First-principles data

- AlSb (F-43m), +1.5% biaxial strain in the (001) plane: DFT (LDA) energy relative to the unstrained cell 3.077 meV/atom, mean in-plane stress, positive in tension 1.171 GPa
- BiO6Sc2Ti (R3, #146): CHGNet 0.3.0 (machine-learned potential) (remark: without LO-TO splitting) top optical phonon 504 cm⁻¹
- TaCoNiSi2 (I-4m2): SevenNet-0 (machine-learned potential) (remark: doubtful: it relaxed to a cell whose proportions differ from the given one's by over 8%) elastic constant C11 213.1 GPa, elastic constant C12 224.2 GPa, elastic constant C13 168.6 GPa, elastic constant C33 250.7 GPa, elastic constant C44 31.18 GPa
- O6Pb2SnTi (Amm2, #38): r2SCAN+rVV10 (remark: doubtful) hole mass (harmonic mean over directions) 0.719 m_e